DFT results

Calculations on trigonal SrScAu2Ga2 (P-3m1) with BEEF-vdW yield a volume of 22 Å³ per atom.

Calculations on hexagonal PdCu2Sn2 (P-6m2) with LDA yield a volume of 17 Å³ per atom.